DFT results

With r²SCAN+rVV10, we obtain for the reaction SbH3(g) → SbH2* + H* (dissociative adsorption) at the two atoms of one dimer (bare Si and bare Si) on hydrogen-passivated (2×1) reconstruction of the silicon (001) surface, outside the reaction site (2.36 nm² slab cell) (remark: this method missed its lab check on barriers) an activation energy from the adsorbed state of 0.41 eV, a transition state energy with respect to the isolated reactants of -0.35 eV and an E_a,rev of 2.43 eV.
Calculations on the reaction N-H* + Mo(NtBu)2(NMe2)2 → N-Mo(NtBu)2(NMe2)* + HNMe2 (Mo(NtBu)2(NMe2)2 = bis(tert-butylimido)bis(dimethylamido)molybdenum) at a full inhibitor layer of acetylacetone (enol) (bound by Hacac + NH2* → C5H7O2* + NH3; 3.4 per nm²), less one molecule per cell, on a-Si3N4 slab terminated by NH2 (4.3 nm⁻²) and NH (4.3 nm⁻²) (in-plane cell area 1.16 nm², pressure of the gas 10 Pa) with transition-state theory on r²SCAN+rVV10 (remark: not checked against measurements; from a constrained structure, not a true saddle; its edge-sharing tetrahedra may be unusually reactive; one patch of a glass that a learned potential made; the slab has a lower form; with estimated vibrations) yield a base-10 logarithm of the reverse rate coefficient in s⁻¹ at 250 °C of 9.3 and a log10 of the reactive sticking probability at 250 °C of -32.2.
With harmonic transition-state theory on optB88-vdW//rev-vdW-DF2, we obtain for the reaction MoO2F* → MoOF* + O* on Mo(321) (remark: the same calculation in rev-vdW-DF2 missed its lab check on barriers) a log10(k_1/s⁻¹), forward step, T = 200 °C of 6.2, a log10(k_1/s⁻¹), forward step, T = 300 °C of 7.4, a log10(k_1/s⁻¹), forward step, T = 400 °C of 8.3 and a log10(k_rev/s⁻¹) at 300 °C, per site at unit coverages of 4.2.
Calculations on gaseous Mo(Me-amd)⁻ (anion of: (N,N'-dimethylacetamidinato)molybdenum) with ωB97M-V//ωB97X-D3(BJ) (remark: a ground state's spin is unsure) yield a multiplicity of the electronic ground state of 7.
With PBE0-D3(BJ)//ωB97X-D3(BJ), we obtain for gaseous Si(SiH3) (name: (silyl)silicon) (remark: not checked against measurements) a VIE of 7.88 eV, an E(neutral) − E(anion) with both at the neutral equilibrium geometry of 1.70 eV, an adiabatic electron affinity (AEA) of 1.84 eV and a VDE (anion) of 1.92 eV.
Calculations on the reaction SiCl2N(C(CH3)(NCH3))(CH3)* → SiClN(C(CH3)(NCH3))(CH3)* + Cl* on Sc/Si-terminated ScSi(010) (axes c < a < b) with harmonic transition-state theory on rev-vdW-DF2 (remark: this method missed its lab check on barriers) yield a log10(k_1/s⁻¹), forward step, T = 200 °C of 10.8, a log10(k_1/s⁻¹), forward step, T = 300 °C of 11.1 and a log10(k_1/s⁻¹), forward step, T = 400 °C of 11.3.
Calculations on the gas-phase ion-pair formation e⁻ + TMDSO → (CH3)2SiHOSi(CH3)2⁺ + H⁻ + e⁻ (parent molecule: 1,1,3,3-tetramethyldisiloxane) with B2GP-PLYP-D3(BJ)//ωB97X-D3(BJ) (remark: not checked against measurements) yield a thermochemical threshold at 0 K of 9.21 eV.
With ωB97M-V/SMD//B3LYP-D4, we obtain for GeF3-H oxidation at the Ge-H bond (oxidant: HO2⁻, solvent: water) (explicit solvation by 3 extra waters, 1 molar etchant, oxidation in more than one elementary step) (remark: this method missed its lab check; no saddle was found, so a constrained structure stands in for it; in ωB97M-V/SMD it lies below a neighboring minimum, so is no barrier from that side) an activation free energy from the separated reactants to the first transition state (Ge–O bond formation) at 25 °C of 28.1 kJ mol⁻¹.
Calculations on breakdown of Al(CH3)F2 already adsorbed on Al/Ir-terminated IrAl(110) into AlF2* and CH3* with rev-vdW-DF2 (remark: this method missed its lab check; an earlier saddle may be higher; only an estimate, as no saddle converged) yield a reaction barrier measured from the adsorbed reactant of 0.19 eV and a saddle-point energy with respect to the gaseous reactant of -1.85 eV.
Calculations on the reaction CCN* → C2* + N* on Al-terminated γ-TiAl(110) with harmonic transition-state theory on optB88-vdW//rev-vdW-DF2 (remark: the same calculation in rev-vdW-DF2 missed its lab check on barriers) yield a log10(k_1/s⁻¹), forward step, T = 200 °C of 8.4, a log10(k_1/s⁻¹), forward step, T = 300 °C of 9.2, a log10(k_1/s⁻¹), forward step, T = 400 °C of 9.8 and a log10(k_rev/s⁻¹) at 300 °C, per site at unit coverages of 0.4.
Calculations on interstitial H in amorphous Ga-Zn-O with an Ga/Zn atomic ratio of 5/1 (N = 174 atoms, sample 4, E_F − E_CBM = 0, with respect to ½H2) with HISS (remark: a learned potential made the glass; not checked against measurements; includes a lasting rearrangement of the glass) yield a minimum formation energy across sites in the -1 charge state (O–H configuration with two electrons trapped nearby) of 0.17 eV.
With harmonic transition-state theory on RPBE//rev-vdW-DF2, we obtain for scission of surface-bound Si2 to 2 surface-bound Si atoms on the Al/Rh termination of RhAl(110) (remark: an adsorbate's atoms are at most weakly bonded to each other) a log10(k_1/s⁻¹), forward step, T = 200 °C of 11.6, a log10(k_1/s⁻¹), forward step, T = 300 °C of 11.8 and a log10(k_1/s⁻¹), forward step, T = 400 °C of 11.9.
Calculations on O2/Ir(111) with detailed balance with unit sticking on r²SCAN+rVV10//rev-vdW-DF2 (remark: the same calculation in rev-vdW-DF2 missed its lab check on binding energies) yield a base-10 logarithm of the desorption rate constant in s⁻¹ at 200 °C of 0.8, a base-10 logarithm of the desorption rate constant in s⁻¹ at 300 °C of 3.6 and a base-10 logarithm of the desorption rate constant in s⁻¹ at 400 °C of 5.5.
Calculations on the reaction TaCl5 → TaCl4* + Cl* on bare Cu(111) slab (in-plane cell area 0.88 nm², pressure of the gas 10 Pa) with transition-state theory on r²SCAN+rVV10 (remark: this method missed its lab check on sticking probabilities) yield an Arrhenius parameter E_a for the rate constant from the adsorbed state at 250 °C of 0.20 eV, a base-10 logarithm of the Arrhenius A factor for reaction from the adsorbed precursor state in s⁻¹ at 250 °C of 12.4, a log10 of the rate constant from the adsorbed state in s⁻¹ at 250 °C of 10.5, a base-10 logarithm of the reverse rate coefficient in s⁻¹ at 250 °C of 6.5 and a log10 of the forward turnover frequency in s⁻¹ at 250 °C, neglecting the reverse reaction of 4.1.
Calculations on the gas-phase dissociative ionization e⁻ + AlMe(NiPr2) → AlMe + NiPr2⁺ (rearranged) + 2 e⁻ with r²SCAN-D4//ωB97X-D3(BJ) (remark: not checked against measurements) yield a thermochemical threshold at 0 K of 7.67 eV.
With ωB97X-D3(BJ), we obtain for the gas-phase MoCl4 + H2O → MoH(OH)Cl4 oxidative addition transition state (triplet pathway) a breaking oxygen–hydrogen bond distance of 2.08 Å, a Mayer bond order of the scissile oxygen–hydrogen bond of 0.04, a length of the developing molybdenum–oxygen bond of 2.12 Å, a Mayer bond index for the forming Mo-O bond of 0.53, a length of the developing molybdenum–hydrogen bond of 1.65 Å and a Mayer bond index for the forming Mo-H bond of 0.86.
With ωB97M-V//ωB97X-D3(BJ), we obtain for gaseous SiClBr (name: bromochlorosilylene) a multiplicity of the electronic ground state of 1.
With r²SCAN, we obtain for an additional potassium atom in the amorphous Al2O3 matrix (E_F at midgap) (remark: not checked against measurements; a learned potential made the glass) a stable charge state q of 1 e.
Calculations on an O atom (bonded to 2 Ga and 1 Zn at 1.83 to 1.91 Å) in low-density a-InGaZnO4 model with ρ = 4.75 g·cm⁻³ (melt-quench model no. 7, without defects) with LAK on r²SCAN geometries (remark: such values missed their lab check; a learned potential made the glass) yield a ¹⁷O quadrupole coupling C_Q (eQV_zz/h) of 4.35 MHz.
With RPBE//rev-vdW-DF2, we obtain for the reaction CH3N(CH2)CHC(CH2)O* → CH3NCHC(CH2)O* + CH2* on Ni-terminated δ-Ni2Si(100) (axes b < a < c) a reaction barrier measured from the adsorbed reactant of 1.14 eV.
With r²SCAN, we obtain for an ordered alloy with Pb on 1 of 16 Ge sites in Ge [Fd-3m] (neutral Ge15Pb cell of symmetry F-43m, in tension along [111], other stresses relaxed) a strain energy at 15% tensile strain of 167.3 meV atom⁻¹, a strain energy at 16.5% tensile strain of 193.1 meV atom⁻¹, a strain energy at 17.5% tensile strain of 211.5 meV atom⁻¹, a strain energy at 18.8% tensile strain of 233.3 meV atom⁻¹ and a strain energy at 20% tensile strain of 254.3 meV atom⁻¹.
Calculations on N on O's site in amorphous In-Ga-Zn oxide (In:Ga:Zn = 1:1:2) (charge 0, with N bonded to Zn at 1.89 Å, Zn at 1.95 Å, In at 2.12 Å) with r²SCAN (remark: a learned potential made the glass) yield a Bader charge q_Bader of that N of -1.11 e.
With HISS, we obtain for an As dangling bond (backed by one Al, one Ga and one In) with added OH near the interface of Al2O3 on As-terminated In0.5Ga0.5As(001) (0.8 Å into the In0.5Ga0.5As from interface 2, the lower As-terminated (001) face of In0.5Ga0.5As against Al2O3) (remark: one site in one model; the carrier is trapped on other atoms nearby; the site was built around H, so may be tight; a lower structure may be missing; the passivant also bonds to other atoms; a nearby site is lower; a lower state of another sort isn't counted; not checked against measurements) a binding energy of OH at the defect relative to a free OH radical (positive if bound), same charge 0 before and after of 3.39 eV.
Calculations on the gas-phase reaction HfCpBr3 → HfCpBr2 + Br with CCSD(T)//PBE0-D3(BJ) (remark: not checked against measurements) yield a bond dissociation enthalpy, ΔH_298 of 421.5 kJ mol⁻¹.
Calculations on an O atom (neighbours In at 2.08 Å (which has 6 O), In at 2.08 Å (5 O), In at 2.21 Å (6 O)) in amorphous mixed oxide of indium, gallium and zinc in the atomic proportions 3:1:2 (quenched structure 3 without defects, reorganized into a lower-energy form, spectrum broadened by 1 eV, energy scale aligned using the measured ZnO peak) with r²SCAN with half a core hole (remark: such values missed their lab check; a learned potential made the glass) yield an O K-edge onset energy (σ = 0.25 Mb) of 530.84 eV, an absorption-weighted mean photon energy ⟨E⟩ at the O K edge from 528 to 548 eV of 538.36 eV, a 1st peak energy in O K-XANES (of 4 peaks) of 532.8 eV, an E_peak (O K-edge XAS, 2nd of 4 peaks) of 535.0 eV, a position of the 3rd of 4 oxygen K-edge X-ray absorption peaks of 538.0 eV and a position of the 4th of 4 absorption peaks at the O K edge of 540.1 eV.
With ωB97M-V//ωB97X-D3(BJ), we obtain for the gas-phase dissociation SiHF⁺ → SiF + H⁺ (remark: not checked against measurements) a ΔE_diss(0 K) of 7.19 eV.
With r²SCAN ΔSCF on HSE06 geometries, we obtain for an O atom (bonded to 3 Al at 1.74 to 1.97 Å; 1.1 Å from the defect's centre; 4.7 Å into the amorphous Al2O3 from the interface at the N face (000-1) of Al0.25Ga0.75N) at an O vacancy (charge +2; 3.9 Å into the amorphous Al2O3 from the interface at the N face (000-1) of Al0.25Ga0.75N) in a stack of Al2O3 layer on the (0001) surface of Al0.25Ga0.75N (remark: atoms' shifts narrowly missed their lab check; one small model of the interface; the glass has partly ordered; includes a wider rearrangement of the stack; atoms move off their sites) an O 1s core-electron binding energy shift (ΔCEBE), zeroed at the interior average of the amorphous Al2O3 film without the defect of 1.15 eV.
With PBE0-D3(BJ), we obtain for the gas-phase reaction MgI2 + NH3 → MgI(NH2) + HI (remark: not checked against measurements) a molar enthalpy of reaction, Δ_rH_m, at 298 K of 142.0 kJ mol⁻¹ and a reaction entropy at 298 K and 1 bar of 16 J/(mol K).
With PBE0-D3(BJ)/SMD//B3LYP-D4, we obtain for the aqueous cleavage of the Si-O bond of Si(OH)2F-OSiH3 (a cluster model of SiO2) by HCl (3 further explicit waters, etchant at 1 mol/L, its parts already together, an alternative to the lowest path found, associative path) (remark: this method missed its lab check) a free energy of activation ΔG_act (25 °C, max. rise from reactants or any prior minimum) of 95.1 kJ mol⁻¹.
With rev-vdW-DF2, we obtain for solid Y(C2H12B2N)3(thf) (C2H12B2N has SMILES [BH3-][N+]([BH3-])(C)C) (molecular crystal, space group Pca21, 8 formula units per primitive cell) (remark: this method missed its lab check on differences between like compounds; this functional's sublimation energies depend on the pseudopotentials) an electronic energy change on sublimation (no vibrational terms) of 141.7 kJ mol⁻¹, a latent heat of sublimation at 298 K, estimated by subtracting 2RT from the static energy of 136.7 kJ mol⁻¹, a static sublimation energy without molecular relaxation of 147.8 kJ mol⁻¹ and a single-molecule energy change on optimisation in vacuo from the solid-state geometry of -6.1 kJ mol⁻¹.
With B2GP-PLYP-D3(BJ)//ωB97X-D3(BJ), we obtain for gaseous WHCl2 (name: dichlorohydridotungsten) (remark: the doublet is spin-contaminated, so the true gap may differ much) an E_el(doublet) − E_el(quartet) of 0.50 eV.
Calculations on the reaction O-H* + SiH4 → O-SiH3* + H2 on methylated a-SiO2 (SiOCH model) with 2.8 Si-CH3 and 1.4 OH per nm² (in-plane cell area 1.45 nm², pressure of the gas 10 Pa) with transition-state theory on rev-vdW-DF2//r²SCAN+rVV10 (remark: this method missed its lab check on sticking probabilities; one patch of a glass that a learned potential made; the slab may have a lower form) yield a log10 of the net rate per site in s⁻¹ at 150 °C, ignoring competing reactions of -14.0, a log10 of the net rate per site in s⁻¹ at 250 °C, ignoring competing reactions of -10.9, a log10 of the net rate per site in s⁻¹ at 350 °C, ignoring competing reactions of -8.8 and a log10 of the net rate per site in s⁻¹ at 450 °C, ignoring competing reactions of -7.3.